At the r2SCAN meta-GGA level, Pb4SbBiO in I4mm shows a volumetric mass density of 9.511 g/cm³, an average nearest-neighbor distance of 2.721 angstrom, a unit-cell edge length a of 4.883 angstrom, a c-axis lattice parameter of 17.21 angstrom and an average first-shell bond length around the Pb site of 3.000 angstrom.
At the DFT-LDA level, V<sub>3</sub>W<sub>5</sub> in Im-3m (lattice parameters set to Ta<sub>3</sub>W<sub>5</sub> values) shows a near-Fermi-level density of states (DOS, window half-width ≈ 0.2 eV) of 0.627 states/eV per atom.
According to r2SCAN meta-GGA, Sr<sub>2</sub>SiO<sub>4</sub> in I4/mmm has a volumetric mass density of 5.263 g/cm³, an average nearest-neighbor distance of 2.031 angstrom, a unit-cell edge length a of 3.709 angstrom, a c-axis lattice parameter of 12.26 angstrom and an average Sr-site bond length (9 nearest neighbors) of 2.591 angstrom. In the lab, Sr2SiO4 (orthorhombic, Pnma) shows a density of 4.506 g/cm³.
According to PET-OMat-S (machine-learned potential), Ca<sub>6</sub>PtO<sub>8</sub> in Fm-3m has a polycrystalline longitudinal sound velocity of 6.551 km s⁻¹, an aggregate shear-wave velocity V<sub>S</sub> of 3.759 km s⁻¹ and a Debye temperature (elastic) of 510.5 K.
At the HSE06 hybrid DFT level, RhCu<sub>2</sub>Al<sub>3</sub> in P-3m1 shows a lowest ω<sub>opt</sub>(Γ) (< 0 if imaginary) of 110.0 cm⁻¹.
According to r2SCAN meta-GGA, KLiSnS<sub>2</sub> in C2/m (2 GPa) (remark: without LO-TO splitting) has a maximum zone-center phonon frequency (no LO-TO splitting) of 483 cm⁻¹.
At the DFT-LDA level, Na<sub>2</sub>Li in Cmcm shows a near-Fermi-level density of states (DOS, window half-width ≈ 0.4 eV) of 0.451 states/eV per atom and a mixing energy relative to Na and Li in the P63/mmc structure of 38.63 meV atom⁻¹.
At the WC level, ordered Mg<sub>0.5</sub>Zn<sub>0.5</sub>O in P3m1 ([0001] axis strained uniaxially by +3%) shows a calculated band-gap energy of 1.6 eV. In the lab, Mg0.5Zn0.5O (alloy) shows a band gap of 4.5 eV (film, metastable solid solution).
According to DFT (PBEsol), Fe<sub>2</sub>BiSbO<sub>8</sub> in Immm (remark: without LO-TO splitting) has a maximum zone-center phonon frequency (no LO-TO splitting) of 684 cm⁻¹.
According to MACE-MPA-0 (machine-learned potential), V2Nb2CN3 in Amm2 has a lowest ω<sub>opt</sub>(Γ) (< 0 if imaginary) of 145.1 cm⁻¹.
At the CAM-B3LYP level, Rb2AuBr in Cmcm (on the lattice of Rb2AuCl) shows a calculated band-gap energy of 3.5 eV.
According to GFN1-xTB (tight binding), ordered Sn<sub>0.25</sub>Si<sub>0.75</sub> in Pmmn ([010] axis strained by -4.5%, remaining dimensions unchanged) has a strain energy of 22.34 meV atom⁻¹ and a uniaxial normal stress (compression negative) of -6.742 GPa.
According to SevenNet-l3i5 (machine-learned potential), Ta<sub>2</sub>Si<sub>3</sub>C<sub>5</sub> in P3m1 ([0001] axis strained uniaxially by -1.5%) has a cell volume per atom of 12 Å³/atom.
At the DFT-LDA level, Ru<sub>2</sub>PtGa<sub>4</sub> in I4/mmm shows a near-Fermi-level density of states (DOS, window half-width ≈ 0.2 eV) of 0.460 states/eV per atom.
At the HSE06 hybrid DFT level, HfSeH<sub>2</sub> in Pmn2<sub>1</sub> ([100] axis strained uniaxially by -1%) shows a calculated band-gap energy of 0.7 eV.
At the r2SCAN meta-GGA level, YAg<sub>2</sub>GaS<sub>4</sub> in I-4 shows a lowest ω<sub>opt</sub>(Γ) (< 0 if imaginary) of 27.81 cm⁻¹.